First-principles data

We ran r2SCAN+rVV10 on a SnSSe monolayer (Se-Sn-S from the bottom) on SnSe2, the upper layer displaced by 5/6 of the long diagonal of the cell relative to AbC CbA stacking (sites lettered from the bottom, anions in capitals, strained to a common lattice, AbC AcB is at 1/3) (remark: not checked against measurements) and found that its energy relative to AbC AcB stacking is 55.83 meV per unit cell, its interlayer spacing between the facing atomic planes is 3.597 Å and its electrostatic potential step (vacuum above minus below) is -299.8 mV.
When a bilayer of ZrSSe (Se-Zr-S from the bottom) on ZrS2 in AbC CbA stacking (sites lettered from the bottom, anions in capitals, strained to a common lattice) is calculated with HSE06-D3(BJ) on r2SCAN+rVV10 geometries (remark: not checked against measurements; sensitive to the layer spacing, which this method didn't relax), the energy relative to AbC AcB stacking is 105.91 meV per unit cell.